Computed values

Formula, Space group, System, Method, Remark, Result
ordered AlP0.5As0.5, R3m, "(11-20) facet, slab thickness = 9.9 Å", PET-OMAD-S+D3(BJ) (machine-learned potential), -, surface energy 1.16 J/m²
NbTiO4, Cmmm, "(100) facet, slab thickness = 6.6 Å", DFT-PBEsol, -, density of states within about 0.2 eV of the Fermi level 0.453 states/eV per atom
Li5Al4, P-3m1, "(11-20) surface, 4.5 Å film", DFT-PBE, doubtful, density of states within about 0.2 eV of the Fermi level 0.244 states/eV per atom
ordered SnS0.5Se1.5, P3m1, "P-for-S substitution (PS), 1 out of 4", PBE+D3(BJ), doubtful, substitution energy 1.69 eV